Computed values

transition-state theory on r2SCAN+rVV10 (no better than guessing on published processes) predicts that the initial uptake of tetrakis(dimethylamido)hafnium after the inhibitor butanal (100 Pa; a full layer wherever it stays) on bare TiN(100) vs. a-HfO₂, σ(OH) = 6.7 nm⁻² (under 10 Pa of precursor) (remark: this method missed its lab check on sticking probabilities; first steps on ideal surfaces, not a film's selectivity; one patch of a glass that a learned potential made; this approach missed its lab check on selectivity; uptake on HfO2 is rough; uptake on TiN(100) may be too low) has a log10 of the uptake rate on TiN(100) over that on HfO₂ at 150 °C of -44.4, a log10 of the uptake rate on TiN(100) over that on HfO₂ at 250 °C of -38.1 and a log10 of the uptake rate on TiN(100) over that on HfO₂ at 350 °C of -33.8.